tetragonal LiO2Y was studied in r2SCAN meta-GGA, where its density equals 4.16 g/cm³ and its cohesive energy equals 5.99 eV/atom. In experiments on LiO2Y (phase not stated), the density is 4.12 g/cm³. Within r2SCAN meta-GGA, Pd2ScSi2 (space group I4/mmm, no. 139) is found to have a volume of 16 Å³ per atom. LiLuS2 (space group R-3m, no. 166) was studied in r2SCAN meta-GGA, where its energy of formation equals -2.1 eV per atom. Within r2SCAN meta-GGA, RaIn2Po4 (space group Fddd) is found to have an energy of formation of -0.8 eV per atom.